DFT results

triclinic neptunium plutonium oxide (Np₆PuO₁₂) (P1̄) was studied in r²SCAN+U, where its Np 6d partial density of states at the Fermi level per eV per Np atom equals 0.023, its Np 5f partial density of states at the Fermi level per eV per Np atom equals 1.21, its Pu 6d partial density of states at the Fermi level per eV per Pu atom equals 0.018, its Pu 5f partial density of states at the Fermi level per eV per Pu atom equals 0.66 and its O 2p partial density of states at the Fermi level per eV per O atom equals 0.069.